Simulation summary

1. La3Ru2Sn3 [C2/m]: HSE06 density of states within about 0.2 eV of the Fermi level 0.485 states/eV per atom, shear modulus (Hill average) 35.39 GPa, Young's modulus (Hill average) 90.25 GPa, Poisson's ratio (Hill average) 0.275, longitudinal speed of sound in a polycrystal 3.820 km/s, transverse speed of sound in a polycrystal 2.128 km/s